Computed values

With DD-RSH-CAM, we obtain for a Co dopant on a Sr site (CoSr) in cubic SrTiO3 a r_min(Co–O), charge state q = -1 of 2.05 Å and a displacement of Co from the lattice site in charge state -1 of 0.96 Å.